Computed values

Q: What does r²SCAN give for NiSn in P63/mmc, no. 194 (+0.75% uniaxial strain parallel to [0001])?
A: The ⟨ε_⊥⟩ is -0.244 %.

Q: What does r²SCAN give for InAl2N3 in P-3m1, no. 164 (+1% uniaxial strain parallel to [1-100])?
A: The ⟨ε_⊥⟩ is -0.216 %.

Q: What does r²SCAN give for CaLaPd2As2 in P-3m1, no. 164 (+1.2% uniaxial strain parallel to [11-20])?
A: The ⟨ε_⊥⟩ is -0.444 %.

Task: estimate the HSE result for LiScSn2O6 in R3, no. 146 (+2.4% uniaxial strain parallel to [0001]).
Answer: ⟨ε_⊥⟩ -0.571 %

Q: What does r²SCAN give for LN-type ZnTiO3 (+0.8% uniaxial strain parallel to [1-100])?
A: The ⟨ε_⊥⟩ is -0.269 %.

Task: estimate the r²SCAN result for 1T-PdSe2 in P-3m1 (-2% uniaxial strain along [0001]).
Answer: ⟨ε_⊥⟩ 0.335 %

Q: What does HSE06+D3 give for Hf2PtS6 in P-3m1 (-1% uniaxial strain along [11-20])?
A: The ⟨ε_⊥⟩ is 0.240 %.

Q: What does r²SCAN give for SrHgSn in P63mc, no. 186 (+1% uniaxial strain parallel to [0001])?
A: The ⟨ε_⊥⟩ is -0.222 %.